DFT results

An Au<sub>Ba</sub> center in cubic barium stannate in Pm-3m, cubic (25% Au) was studied in DFT (PBEsol), where its cell spin magnetic moment equals 1 μB and its maximum atom-resolved spin moment equals 0.450 μB.

Within HSE06+D3(BJ), a nanosheet of trigonal arsenic triiodide in P-31m, trigonal (3 layers) is found to have an ionization energy of 6.59 eV.

orthorhombic Cd<sub>2</sub>Ag<sub>2</sub>AsPO<sub>8</sub> in Amm2, orthorhombic was studied in MACE-MPA-0 (machine-learned potential), where its mean atomic volume equals 13.7 A^3/atom.

Within DFT (PBE), tetragonal hafnium oxide in P4<sub>2</sub>/nmc, tetragonal is found to have a calculated largest eigenvalue gap in the neighborhood of the Fermi level of 4.760 eV and a calculated HOMO-LUMO gap of 4.760 eV. In the lab, HfO2 (phase not stated) shows a band gap of 6.0 eV (gate oxide).

Within HSE06 hybrid DFT, a (11-20) slab of trigonal strontium cerate in P3m1, trigonal (5.7 Å film) is found to have a calculated band gap E<sub>g</sub> of 3.67 eV.

A neutral V<sub>In</sub> center in rhombohedral IGZO in R3m, rhombohedral (28-atom cell, from the pure elements) was studied in DFT-LDA (remark: doubtful: it includes the strain energy of another functional's geometry), where its defect formation enthalpy ΔH<sub>f</sub> equals 9.54 eV.

A (100) slab of theta-alumina (5.8 Å film) was studied in DFT (PBE), where its mean nearest-neighbour (NN) spacing equals 1.802 Å, its separation of the film's two opposite outermost atomic planes equals 3.936 Å and its minimum interatomic distance equals 1.783 Å.

Within DFT (PBE), a neutral O interstitial in CoNiSi4 in Fddd (24-atom cell) is found to have an average DOS within approximately ±0.4 eV of the Fermi level of 0.196 states/eV per atom.

A (0001) slab of hexagonal Co<sub>3</sub>Ru in P6<sub>3</sub>/mmc, hexagonal (8.0 Å film) was studied in DFT (PBEsol) (remark: doubtful), where its average DOS within approximately ±0.2 eV of the Fermi level equals 1.700 states/eV per atom.

rhombohedral CdZn<sub>3</sub>S<sub>3</sub>Se in R3m, rhombohedral was studied in MACE-MPA-0 (machine-learned potential), where its formation energy from the elements equals -0.74 eV per atom.

Within DFT (PBEsol), the (11-20) surface of Co2PBr in P-6m2 (6.5 Å film) is found to have an electron work function of 4.78 eV.

The (110) surface of InBi in F-43m (9.5 Å film) was studied in optB88-vdW, where its ionization energy equals 4.26 eV.

Within MACE-MPA-0+D3(BJ) (machine-learned potential), a (100) slab of monoclinic magnesium metagermanate in C2/m, monoclinic (18.5 Å film) is found to have a specific surface energy of 0.59 J/m2.

A (110) slab of cubic aluminum antimonide in F-43m, cubic (8.8 Å film) was studied in SevenNet-l3i5 (machine-learned potential), where its specific surface energy equals 0.48 J/m2.

Within DFT (PBEsol), a (0001) slab of β-germanium nitride (4.7 Å film) is found to have an ionization energy of 6.16 eV.

Within LAK, a neutral As<sub>P</sub> center (site 2 of 2) in monoclinic Ga<sub>2</sub>PAs in P2, monoclinic (32-atom cell, from the pure elements) (remark: doubtful: it includes the strain energy of another functional's geometry) is found to have a defect formation enthalpy ΔH<sub>f</sub> of 0.33 eV.

Within PET-OMat-S (machine-learned potential), Ga3Al2PSbAs3 in Cm is found to have an incompressibility of 60 GPa.

A (010) slab of orthorhombic Ba<sub>3</sub>Al<sub>2</sub>Si<sub>2</sub> in Immm, orthorhombic (5.0 Å film) was studied in r2SCAN meta-GGA, where its electron work function equals 2.23 eV.

Within HSE06@PBE, a (11-20)-cut slab of AlBN<sub>2</sub> (about 7 Å thick, with P for the outermost N) is found to have a calculated band gap E<sub>g</sub> of 2.78 eV.

Within BLYP, sederholmite (nickel selenide) is found to have an average DOS within approximately ±0.2 eV of the Fermi level of 0.772 states/eV per atom and a mean Fermi velocity ⟨v<sub>F</sub>⟩ of 3.423 10⁵ m/s.

monoclinic Au<sub>9</sub>HgSn<sub>2</sub> in C2, monoclinic was studied in DFT (PBE), where its mean atomic volume equals 19.3 A^3/atom.

Within PBE+D3(BJ), Pt3S2Se4 in C2/m (remark: doubtful) is found to have an average DOS within approximately ±0.2 eV of the Fermi level of 0.178 states/eV per atom.

Within optB88-vdW, a (100) slab of orthorhombic barium zinc oxysulfide in Cmcm, orthorhombic (3.9 Å film) (remark: doubtful: it includes the strain energy of another functional's geometry) is found to have a specific surface energy of 0.86 J/m2.

The (100) surface of TiNiGeV in Pmn21 (6.3 Å film) was studied in optB86b-vdW, where its average DOS within approximately ±0.2 eV of the Fermi level equals 1.125 states/eV per atom, its spin polarization near the Fermi level equals 18.33 % and its maximum atom-resolved spin moment equals 1.557 μB.